## near-interface O vacancy in interface model 2 of SiO₂ on Si(001), at a depth of 0.2 Å in amorphous SiO₂ from interface 1, 2-fold coordinated by Si
HSE06 results
remark: one site in one model; one charge is only metastable; not converged with the cell's size; this method missed its lab check
charge transition level above the Si VBM for +2 → +1, at the fixed geometry of the initial charge state: 0.08 eV
ionic relaxation energy in charge state +1 after a vertical transition from charge state +2: 0.31 eV
mass-weighted distortion ΔQ (+2/+1): 2.6 amu^½ Å

## H interstitial near the interfaces of Hf₀.₅Zr₀.₅O₂ on SiO₂ on Si(001), 0.3 Å into the amorphous SiO2 from interface 4, the lower (001) face of Si against SiO2, bonded to 1 O at charge +1, bonded to 1 Si at charge -1
HSE06 results
remark: one site in one model; one charge is only metastable; its depth differs with its charge; this method missed its lab check; includes rebonding
charge transition level above the Si VBM for 0 → -1, at the fixed geometry of the initial charge state: 0.75 eV
ionic relaxation energy in charge state -1 after a vertical transition from charge state 0: 1.02 eV
mass-weighted distortion ΔQ (0/-1): 11.9 amu^½ Å

## interstitial hydrogen near the Si₃N₄/Si(001) heterointerface, 0.5 Å into the Si from interface 1, bonded to 1 N at charge +1, bonded to 2 Si at charge -1
HSE06 results
remark: one site in one model; one charge is only metastable; the H stays a proton, with its electrons on the stack's own atoms; this method missed its lab check; includes rebonding
charge transition level above the Si VBM for 0 → +1, at the fixed geometry of the initial charge state: 0.22 eV
ionic relaxation energy in charge state +1 after a vertical transition from charge state 0: 1.45 eV
mass-weighted distortion ΔQ (+1/0): 9.5 amu^½ Å

## missing O atom near the interface of a HfO₂ film on Si(001), bottom Si(001)/a-HfO₂ interface #2, 4.2 Å into the a-HfO₂, site bonded to 3 Hf
HSE06 results
remark: one site in one model; a metastable level; this method missed its lab check
charge transition level above the Si VBM for 0 → +1, at the fixed geometry of the initial charge state: 0.01 eV
ionic relaxation energy in charge state +1 after a vertical transition from charge state 0: 0.94 eV
mass-weighted distortion ΔQ (+1/0): 5.3 amu^½ Å

## V_O near the interfaces of a HfO₂/SiO₂ bilayer on Si(001), 0.5 Å into the amorphous SiO2 from interface 2, the first interface of SiO2 with HfO2, at a site bonded to 2 Hf + 1 Si
HSE06 results
remark: one site in one model; a metastable level; a nearby site is lower; a lower state of another sort isn't counted; this method missed its lab check; includes rebonding
charge transition level above the Si VBM for +1 → 0, at the fixed geometry of the initial charge state: 1.51 eV
ionic relaxation energy in charge state 0 after a vertical transition from charge state +1: 1.31 eV
mass-weighted distortion ΔQ (+1/0): 7.8 amu^½ Å

## silicon dangling bond back-bonded to three silicon atoms near the interface of Al₂O₃ with Si(001), top interface Al₂O₃/Si(001), no. 1, 0.9 Å on the Si side
HSE06 results
remark: one site in one model; this method failed its lab check
charge transition level above the Si VBM for +1 → 0, at the fixed geometry of the initial charge state: 0.37 eV
ionic relaxation energy in charge state 0 after a vertical transition from charge state +1: 0.32 eV
mass-weighted distortion ΔQ (+1/0): 2.9 amu^½ Å